First-principles data

| Compound | Space group | System | Functional | Remark | Total magnetic moment per atom [μB/atom] |
|---|---|---|---|---|---|
| YbNiC2 | Amm2 | (010) surface, 4.5 Å film | DFT-LDA | 4f moments left out | 0.00 |
| monoclinic MgMnF4 | C2/c, monoclinic | (001) surface plane, 3.6 Å film | HISS | - | 0.83 |
| monoclinic FeNiSe4 | P21/c, monoclinic | (010) surface plane, 11.6 Å film | hybrid DFT (HSE06) | doubtful: the run may have ended in a false, metastable or unconverged electronic or spin state | 0.17 |
| monoclinic Ir2Co8NiPt | C2, monoclinic | - | DFT (PBEsol) | - | 1.18 |
| VTaO4 | P21/c | (001) surface, 7.5 Å film | DFT (r2SCAN) | - | 0.33 |
| wurtzite MnTe | - | - | hybrid DFT (HSE06) | not the ground state | 2.50 |
| tetragonal MnCo5 | P4/mmm, tetragonal | (110) surface plane, 3.4 Å film | hybrid DFT (HSE06) | - | 2.32 |
| C14 HfFe2 | P63/mmc | (10-10) surface, 12.6 Å film | r²SCAN+rVV10 | - | 1.34 |
| tetragonal UPS | P4/nmm, tetragonal | (100) surface plane, 9.3 Å film | DFT (r2SCAN) | - | 0.78 |
| TlCuBiCl6 | C2 | (100) surface, 13.8 Å film | GAM | - | 0.11 |
| orthorhombic Sc2MnRh3 | Cmmm, orthorhombic | - | DFT (PBEsol) | - | 0.73 |
| tetragonal CoNiCu3 | I4mm, tetragonal | - | DFT (PBEsol) | - | 0.41 |